Task: estimate the HSE12 result for AsCd2Sb3Si2 in No. 5 (remark: doubtful: it includes the strain energy of another functional's geometry).
Answer: energy of mixing from CdSiAs2 and CdSiSb2 in the I-42d structure 13.22 meV/atom